{"compound": "ZrNF", "space_group": "No. 166", "system": "(0001) slab", "method": "r2SCAN+rVV10", "ionisation energy [eV]": 6.25}